Computed values

Sr-hardystonite (strontium zinc silicate) by TASK => calculated excess of the least direct gap over the band gap in TASK 0.30 eV
LiSrAlF6 (space group P-31c) by TASK => calculated excess of the least direct gap over the band gap in TASK 0.04 eV
NaF (space group P63/mmc) by TASK => calculated excess of the least direct gap over the band gap in TASK 0.00 eV
orthorhombic NaIn2Cl3 (space group Cmmm) by TASK => calculated excess of the least direct gap over the band gap in TASK 0.69 eV
monoclinic OsPS (space group P21/c) by TASK => calculated excess of the least direct gap over the band gap in TASK 0.37 eV
vacancy-ordered double perovskite potassium hexachlorotitanate by TASK => calculated excess of the least direct gap over the band gap in TASK 0.01 eV
Li3LuI6 (space group C2) by TASK => calculated excess of the least direct gap over the band gap in TASK 0.07 eV
layered lithium cobalt oxide by TASK => calculated excess of the least direct gap over the band gap in TASK 0.04 eV
K2NiF4-type Cs2CdCl4 (space group I4/mmm) by TASK => calculated excess of the least direct gap over the band gap in TASK 0.40 eV
orthorhombic Li2MgCl4 (space group Imma) by TASK => calculated excess of the least direct gap over the band gap in TASK 0.03 eV
orthorhombic InCl (indium(I) chloride) (space group Cmcm) by TASK => calculated excess of the least direct gap over the band gap in TASK 0.06 eV
monoclinic LuTeCl (space group C2/m) by TASK => calculated excess of the least direct gap over the band gap in TASK 0.00 eV
Li2TiCl6 (space group C2/m) by TASK => calculated excess of the least direct gap over the band gap in TASK 0.05 eV